Calculated properties

With HSE06, we obtain for Fe2CoSn3 (Cmmm) (remark: without LO-TO splitting) a highest zone-center phonon frequency of 264 cm-1.
With HSE06, we obtain for Ga4AlAs3N2 (C2) (at 8 GPa) a lowest optical phonon at the zone centre (negative if imaginary) of 108.3 cm⁻¹.
Calculations on Ca2PdAu (Fm-3m) (under biaxial strain of +0.5% in the (110) plane) with HSE06 yield a density of states within about 0.2 eV of the Fermi level of 0.337 states/eV per atom, a mean Fermi velocity of 8.570 10⁵ m/s, an energy relative to the unstrained cell of 0.247 meV/atom and a mean in-plane stress, positive in tension of 0.385 GPa.
With mTASK, we obtain for Li2S (Pnma) a computed band gap of 6.3 eV.
Calculations on YMoB4 (P6/mmm) with r²SCAN yield a resistivity times mean free path, ρλ (along c) of 14.79 10⁻¹⁶ Ω m².
With HSE06, we obtain for NiVP2 (P6_3/mmc) (remark: without LO-TO splitting) a highest zone-center phonon frequency of 419 cm-1.
With rVV10, we obtain for SeOF2 (Pca2_1) (remark: without LO-TO splitting) a highest zone-center phonon frequency of 873 cm-1.
Calculations on CdGeAs2 (P-4m2) with LDA yield a density of states within about 0.2 eV of the Fermi level of 0.165 states/eV per atom and a mean Fermi velocity of 4.142 10⁵ m/s.
With r²SCAN, we obtain for BaPt2As (I-42d) (at 1.5 GPa) a volume of 27 Å³/atom.
Calculations on Ga6PN3Sb2 (Cm) with HSE06 (remark: doubtful: the cell and its end members may not have kept one structure) yield an energy of mixing from Ga3P2Sb and Ga3N2Sb in the Cm structure of 153.4 meV/atom.
With PBEsol, we obtain for Ca2PtO4 (Cmmm) (remark: without LO-TO splitting) a highest zone-center phonon frequency of 537 cm-1.
Calculations on HfW2TiO8 (Cmmm) with PBEsol yield an elastic Debye temperature of 516.7 K.